Simulation summary

| Compound | Case | Theory | Remark | Work of separation on the Ir side of the interface, with the Ir interfacial layer left behind [J m⁻²] |
|---|---|---|---|---|
| coincidence interface of Ir(111) with β-Si3N4(0001) | matched at 25:3 surface cells, rotated by 30°, Si3N4 strained by 3.2% and 3.2% | DFT (PBEsol) | not checked against measurements; an idealized interface | 4.70 |
| coincidence interface of Ir(111) with bcc Ta(110) | matched at 6:5 surface cells, rotated by 19.5°, Ta strained by 0.8% and -1.3% | r²SCAN+rVV10 | not checked against measurements; an idealized interface | 4.54 |